Co2PtNi2 [R-3m], -0.8% biaxial strain in the (0001) plane
functional: DFT (PBEsol)
net moment: 1.02 μB/atom

CrMoN$_2$ [P4/mmm, No. 123]
functional: LDA (VWN)
net moment: 0.50 μB/atom

EuSrAsI [R3m, No. 160], under +2.25% shear between [1$\bar{1}$00] and [0001]
functional: r2SCAN meta-GGA
net moment: 1.75 μB/atom

rhombohedral lanthanum ferrite, external pressure of 6 GPa
functional: HSE06 hybrid DFT
net moment: 0.00 μB/atom
experimental value: LaFeO3 (orthorhombic perovskite, Pnma) at ambient pressure: saturation moment per atom = 0.0088 μB (single crystal, in a saturating field, weak ferromagnetic moment of canted antiferromagnet)

CaMnF$_2$I$_2$ [R$\bar{3}$m, No. 166]
functional: DFT-LDA
net moment: 0.83 μB/atom

MnFe$_3$ [Pm$\bar{3}$m, No. 221]
functional: DFT-LDA
remark: doubtful
net moment: 0.67 μB/atom

MgCoO2 [P3m1]
functional: DFT (PBEsol)
remark: not the ground state
net moment: 0.74 μB/atom

VNbC$_2$ [P$\bar{6}$m2, No. 187], external pressure of 10 GPa
functional: WC
net moment: 0.13 μB/atom